Simulation summary

- tetragonal AgCuHgSiSe4 in I-4, No. 82, Sr_Ag, in the growth that favours it most: r²SCAN with HSE06 band edges (remark: further charges may be stable) formation energy (EF = Eg/2) 1.25 eV
- hexagonal YInO3 in P63cm, No. 185, Vac_In, in the growth that favours it most: r²SCAN with HSE06 band edges formation energy (EF = Eg/2) 4.87 eV